α-BeO, phosphorus on the oxygen site (P$_\text{O}$), charge state 0, 1 unpaired electron, isotropic average | r2SCAN + T-matrix and Boltzmann transport (remark: this method missed its lab check; leaves out scattering by the defect's spin or reorientation; the change in the bonds probably reaches beyond the atoms calculated) | defect density threshold for 10% suppression of κ$_{ph}$ at room temperature 4.5e+18 per cm³ | defect density threshold for 50% suppression of κ$_{ph}$ at room temperature 5.1e+19 per cm³
gas-phase reaction NH2CH2CH2NH2 → CH2CHNH2 + NH3 | transition-state theory on CCSD(T)//PBE0-D3(BJ) with Lindemann falloff (remark: the same calculation in ωB97M-V missed its lab check on main-group rates) | log10 k (s⁻¹) at 300 °C in 100 Pa N$_2$ -14.3
Hf$_{0.5}$Zr$_{0.5}$O$_2$:(Sc,Nb) in the polar Pca2₁ phase, on 12.5% and 12.5% of cation sites respectively, 0 GPa, Hf$_{12}$Zr$_{12}$Sc$_4$Nb$_4$O$_{64}$ quasirandom supercell, single configuration | HSE (remark: not checked against measurements) | a-axis lattice parameter 5.244 Å | b lattice parameter 5.015 Å | lattice constant c 5.051 Å
the reaction chain-C6* → 2 CCC* on Ru(0001), chain-C6: a chain of bare carbon atoms | harmonic transition-state theory on optB88-vdW//rev-vdW-DF2 (remark: the same calculation in rev-vdW-DF2 missed its lab check on barriers) | decadic logarithm of the forward rate coefficient in s⁻¹ at 200 °C -0.7 | decadic logarithm of the forward rate coefficient in s⁻¹ at 300 °C 1.5 | decadic logarithm of the forward rate coefficient in s⁻¹ at 400 °C 3.1 | common logarithm of the rate constant of the back reaction in s⁻¹ per site, at 300 °C and unit coverages -1.0
In-site-doped InAs (F-43m) with 5.6×10²⁰ Be atoms per cm³ (3.12% of that sublattice), regular array of uncharged dopant atoms, r2SCAN+rVV10-optimized cell of the undoped host, spin-orbit effects omitted | TASK on r2SCAN geometries (remark: the same calculation in HSE06 missed its lab check) | ΔE$_{BM}$ (pristine host, rigid-band model, equal hole density) 0.365 eV | rigid-band optical mass of the undoped host at the same hole density 0.460 m₀ | unscreened plasma energy of the undoped host in the rigid-band approximation at the same hole concentration 1.29 eV
gas-phase protolysis Al(CH3CH(CH3)O)(CH3)2 + HCOOH → Al(CH3CH(CH3)O)(HCOO)(CH3) + CH4 | CCSD(T)//ωB97X-D3(BJ) | Δ$_r$H(298 K) -207.1 kJ/mol
diffusion of the Al vacancy along the coincidence interface of NiAl(110) with Ru(0001), matched at 8:15 surface cells, rotated by 30°, Ru strained by -0.2% and -2.2% | RPBE (remark: the same calculation in r2SCAN missed its lab check; an idealized interface) | defect segregation energy with respect to bulk NiAl (negative = bound) -0.38 eV
a parallel bilayer of MoSe2 on WSe2 in AbA BcB stacking, sites lettered from the bottom, anions in capitals, strained to a common lattice | rev-vdW-DF2 in Quantum ESPRESSO on VASP's geometries (remark: not checked against measurements) | change in electrostatic potential from the bottom vacuum to the top vacuum -91.3 mV
monoclinic ZrO2 (P21/c), vacancy of Zr, net spin 0 μB at charge -2 and 1 μB at charge -3, in a metastable form at charge -3 | HSE (remark: one charge is never the lowest (negative U)) | charge-state transition level (−3/−2) referenced to the VBM 2.43 eV | charge-state transition level (−3/−2) under the CBM 2.86 eV
single Ti atom on freestanding 1H-phase MoSe$_2$ monolayer with two Se vacancies on opposite faces at nearest sites | rev-vdW-DF2 on r2SCAN+rVV10 geometries (remark: not checked against measurements; leaving the opening costs more) | cross-layer diffusion barrier starting at the landing site 2.17 eV
amorphous InGaZnO4 (cooled at 270 K/ps), O atom (bonded to 1 In, 1 Ga and 1 Zn; 3.89 Å from the defect) at interstitial H (charge -1; as H on metal; nearest metals Zn at 1.7 Å, In at 1.8 Å, Zn at 2.9 Å, Ga at 3.2 Å and In at 3.4 Å) | r²SCAN (remark: not checked against measurements; a learned potential made the glass; usually not the lowest form at this charge; includes a lasting rearrangement of the glass; without the cell's charged background, about 0.2 eV higher per unit of positive charge; with the core hole its sign may differ) | initial-state O 1s binding energy relative to the average for oxygen in the defect-free film -0.12 eV | O 1s binding energy shift in the initial-state approximation, relative to the same atom without the defect 0.14 eV
bare (110) face of tungsten, reaction [I]* + HfCl4 → Cl* + [I]HfCl3* at a full inhibitor layer of iodoethane (bound by EtI → C2H4* + I* + ½ H2; 2.7 per nm²), less one molecule per cell,, 1.48 nm² periodic slab, gas held at 10 Pa | transition-state theory on r2SCAN+rVV10 (remark: not checked against measurements; the product can fall back, so it assumes a further step that takes 1 s; the reference layer relaxed to a lower form; with estimated vibrations) | log10(r$_{net}$ / s⁻¹) per site at 150 °C, competing reactions neglected 3.5 | log10(r$_{net}$ / s⁻¹) per site at 250 °C, competing reactions neglected 2.9 | log10(r$_{net}$ / s⁻¹) per site at 350 °C, competing reactions neglected 2.4